ωB97X-D3(BJ) run on gaseous CBrI3⁻, doublet, anion of: bromotriiodomethane finished: C-Br distance = 1.936 Å, shortest C-I distance (center to ligand) = 2.135 Å, longest C-I distance (center to ligand) = 2.645 Å, smallest Br-C-I angle = 109 degrees, largest Br-C-I angle = 110 degrees, smallest I-C-I angle = 109 degrees
DD-PBE0 run on O interstitial defect in a low-density amorphous InGaZnO₄ network (5.53 g cm⁻³), at a site where it rests at charge 0 as a peroxide ion, with O bonded to Zn at 2.05 Å, Zn at 2.05 Å, Zn at 2.35 Å, and O bonded to Zn at 2.14 Å, In at 2.20 Å, In at 2.26 Å (remark: a learned potential made the glass; not checked against measurements, and a related check on crystals missed; a single hole may be bound too weakly; one site in one model) finished: transition level below conduction band (0/-1) = 1.25 eV, transition level below conduction band (-1/-2) = 1.66 eV, transition level above valence band (0/-1) = 2.42 eV, transition level above valence band (-1/-2) = 2.02 eV